DFT results

Ga4Te2SeS [#156], (0001) biaxial strain, ε = +2.4% | PBEsol0 (remark: doubtful: the step to a band edge, which was taken from another method's bands, may not hold here) | theoretical smallest direct gap 0.827 eV
Er2Ta3Mn5B5 [Pmmn] | PBE | volume 12.1 Å³ per atom
Hg2Nb2O7 pyrochlore, (001) biaxial strain, ε = +0.5% | HSE06+D3(BJ)-ATM (remark: doubtful: it includes the strain energy of another functional's geometry) | energy relative to the unstrained cell 1.873 meV/atom
ordered Nb0.5Ta0.5Te2 [#187] | PET-OMat-S (machine-learned potential) (remark: doubtful: it includes the strain energy of another functional's geometry) | formation energy -0.39 eV per atom
Pt6Si2Ge [P-6] | PBE (remark: doubtful: it includes the strain energy of another functional's geometry) | formation energy -0.52 eV per atom
ordered Hf0.25Ti0.75N [#166], ε_[0001] = +2%, uniaxial | r2SCAN | density of states within about 0.2 eV of the Fermi level 0.374 states/eV per atom | energy relative to the unstrained cell 4.978 meV/atom | uniaxial stress, positive in tension 8.219 GPa
AsSbSeTe2, two-dimensional structure | PBE | mean distance to the nearest neighbour 2.769 Å | height between the outermost atoms 7.202 Å | lattice constant a 4.096 Å | lattice constant b 7.142 Å | mean distance from the As site to its 6 nearest neighbours 2.923 Å
Pb3GeSe4 [#123] | GFN1-xTB (tight binding) | volume 24.2 Å³ per atom
AlIn3 [Pm-3m] | r2SCAN (remark: doubtful) | density of states within about 0.2 eV of the Fermi level 0.498 states/eV per atom | mean Fermi velocity 12.27 10⁵ m/s
Cu2PbNP [#123] | RPBE+D3 (remark: doubtful: it includes the strain energy of another functional's geometry) | formation energy 0.49 eV per atom
Ga3AlAs3Sb [#8] | PBEsol | mean electron effective mass 0.04 electron masses
Sc2GaN3 [#12] | LDA | mean electron effective mass 0.31 electron masses
TaMoC2 [#187] | LAK | density of states within about 0.2 eV of the Fermi level 0.443 states/eV per atom | mean Fermi velocity 5.748 10⁵ m/s
GeBiGa3Te7 [#156] | LDA | density of states within about 0.4 eV of the Fermi level 0.368 states/eV per atom
ordered PdSi0.25Ge0.75 [#107] | PBE | density of states within about 0.2 eV of the Fermi level 0.259 states/eV per atom
B2 CsCl, (111) biaxial strain, ε = +1.5% | r2SCAN | energy relative to the unstrained cell 1.229 meV/atom | mean in-plane stress, positive in tension 0.476 GPa